According to HSE06+D3, CF₅NS₂ [P1̄] (under 1.5 GPa pressure) has a computed minimum vertical band gap of 4.738 eV.